Compound; Symmetry; Theory; K_0 [GPa]
Ta6Nb2HfC6; No. 71; PET-MAD-S 1.6 (machine-learned potential); 213
titanium phosphide (TiP); No. 225; DFT-PBEsol; 148
CdTi2; No. 194; MACE-MPA-0 (machine-learned potential); 107
TaCu5; P-62m; PET-OMat-S (machine-learned potential); 154
Tl4Hg2SeTe; No. 10; DFT-r2SCAN; 18
PbHgZn2Te2Se2; P1; MACE-MPA-0 (machine-learned potential); 25
Hg8Se3Te5; No. 156; Stillinger-Weber (force field); 45
TaLaMg2O6; No. 148; DFT-HSE06; 163